According to PBEsol on r2SCAN+rVV10 geometries, a free-standing ZrO2 slab (parent phase: tetragonal P42/nmc, orientation: (110), cation layers: 6) (indexed with a = 3.6 Å, b = 3.6 Å, c = 5.2 Å, coverage of 1 HCl per 26 Å² on each surface) (remark: not checked against measurements; it may have no barrier to the lower form; sensitive to the arrangement of H; only metastable) has a magnitude of the difference between its faces' vacuum levels of 0.12 eV.
At the r2SCAN+rVV10 level, a free-standing (100) slab of antipolar orthorhombic (Pbca) Hf0.5Zr0.5O2 with 7 cation layers (indices defined for lattice constants 10.0, 5.2, 5.1 Å, hafnium and zirconium occupying alternate planes, nothing adsorbed) (remark: not checked against measurements) shows a magnitude of the difference between its faces' vacuum levels of 0.17 eV.
According to LDA on r2SCAN+rVV10 geometries, free-standing rs-GaN(100) (bulk space group Fm-3m, thickness of 8 cation layers) (2×2 supercell, 3 H2O adsorbed on each surface per 36 Å² cell) (remark: not checked against measurements; it may have no barrier to the lower form; sensitive to the arrangement of H; only metastable) has a magnitude of the difference between its faces' vacuum levels of 0.01 eV.
According to r2SCAN+rVV10, a free-standing (110) film of 10 cation layers cut from zinc blende (F-43m) ZnO (indexed on a 4.5 × 4.5 × 4.5 Å cell, 2×2 cell, with 6 H2O taken up on each face per 58 Å² cell) (remark: not checked against measurements; sensitive to the arrangement of H) has a magnitude of the difference between its faces' vacuum levels of 0.01 eV and a change in ionisation energy from the bare film (from the bulk band edge, mean of both faces) of -0.99 eV.
According to PBEsol on r2SCAN+rVV10 geometries, a free-standing (110) film of 8 cation layers cut from monoclinic (P21/c) HfO2 (with 3 HCl taken up on each face per 38 Å² cell) (remark: not checked against measurements; sensitive to the arrangement of H) has a magnitude of the difference between its faces' vacuum levels of 0.01 eV.
According to PBEsol on r2SCAN+rVV10 geometries, a free-standing (111) film of 4 cation layers cut from brookite (Pbca) TiO2 (indexed on a 9.2 × 5.4 × 5.1 Å cell, with 4 HF taken up on each face per 74 Å² cell) (remark: not checked against measurements; sensitive to the arrangement of H) has a magnitude of the difference between its faces' vacuum levels of 0.01 eV.
According to PBEsol on r2SCAN+rVV10 geometries, a free-standing (111) film of 5 cation layers cut from cubic (fluorite, Fm-3m) CeO2 (with 3 HCl taken up on each face per 51 Å² cell) (remark: not checked against measurements; sensitive to the arrangement of H) has a magnitude of the difference between its faces' vacuum levels of 0.00 eV.
According to r2SCAN+rVV10, a free-standing (100) film of 6 cation layers cut from body-centred tetragonal (P42/mnm) AlN (indexed on a 5.3 × 5.3 × 3.1 Å cell, 2×1 cell, with 2 HF taken up on each face per 33 Å² cell) (remark: not checked against measurements; sensitive to the arrangement of H) has a magnitude of the difference between its faces' vacuum levels of 0.00 eV and a change in ionisation energy from the bare film (from the bulk band edge, mean of both faces) of 2.32 eV.